First-principles data

Bi2FeInO6 (R3) | r2SCAN+U | average volume per atom: 13.5 Å^3/atom
Pd8Sb2Te (C2/m) | r2SCAN | average volume per atom: 17.1 Å^3/atom
CuH3IO6·H2O (P212121) | r2SCAN+rVV10 | average volume per atom: 9.1 Å^3/atom
BaSr12Ca6 (R-3) | r2SCAN | average volume per atom: 52.7 Å^3/atom
Hf3Co2Pd (P4/mmm) | r2SCAN | average volume per atom: 16.6 Å^3/atom
NbMnAs2 (Pnma) | r2SCAN | average volume per atom: 16.7 Å^3/atom
KErCl4 (C2/c) | r2SCAN+rVV10 | average volume per atom: 31.8 Å^3/atom
Y3GaN2 (P6_3/mmc) | r2SCAN | average volume per atom: 18.0 Å^3/atom